{"formula": "Ba3Lu2O5Se", "sg": "P4/mmm", "xc": "HSE06", "computed band gap [eV]": 3.7}
{"formula": "NiAgSb6", "sg": "C2/m", "xc": "r²SCAN+rVV10", "computed band gap [eV]": 0.0}
{"formula": "FrSr(BH4)3", "sg": "P21212", "xc": "HSE06", "computed band gap [eV]": 7.0}
{"formula": "Bi2NiScO6", "sg": "Pc", "xc": "HSE06", "computed band gap [eV]": 1.0}